Calculated properties

formula	symmetry	system	method	result
Li2GaO2F	No. 164	using the Li2AlO2F cell parameters	DFT (r2SCAN)	average nearest-neighbor distance ⟨dNN⟩ 1.959 Å; mean distance d_avg of the 6 nearest atoms from the Ga site 1.960 Å
LiSnAs	No. 156	using the LiSnP cell parameters	r2SCAN+rVV10	average nearest-neighbor distance ⟨dNN⟩ 2.647 Å; mean distance d_avg of the 6 nearest atoms from the As site 2.648 Å
yttrium niobate	No. 13	using the InNbO4 cell parameters	DFT (r2SCAN)	average nearest-neighbor distance ⟨dNN⟩ 1.934 Å; mean distance d_avg of the 6 nearest atoms from the Y site 2.276 Å
Al7P2Sb5	No. 160	using the Ga7P2Sb5 cell parameters	DFT (r2SCAN)	average nearest-neighbor distance ⟨dNN⟩ 2.527 Å; mean distance d_avg of the 4 nearest atoms from the Al site 2.579 Å
niobium monoxide	No. 129	using the VO cell parameters	DFT (r2SCAN)	average nearest-neighbor distance ⟨dNN⟩ 2.065 Å; mean distance d_avg of the 6 nearest atoms from the Nb site 2.112 Å
Na4AuIBrCl	P2/m	+1.6% uniaxial strain along [001], other dimensions held	DFT (r2SCAN)	average nearest-neighbor distance ⟨dNN⟩ 2.953 Å; shortest Au–neighbor distance in the first coordination shell 3.041 Å; longest Au–neighbour distance in the first coordination sphere 3.078 Å
Au3Ag2In	No. 187	shear strain of +1.5% between the [11-20] and [0001] directions	DFT (r2SCAN)	average nearest-neighbor distance ⟨dNN⟩ 2.882 Å; shortest In–neighbor distance in the first coordination shell 2.958 Å; longest In–neighbour distance in the first coordination sphere 3.003 Å
PtCo2Pd	No. 99	using the FeCo2Pd cell parameters	DFT-PBEsol	average nearest-neighbor distance ⟨dNN⟩ 2.448 Å; mean distance d_avg of the 12 nearest atoms from the Pt site 2.626 Å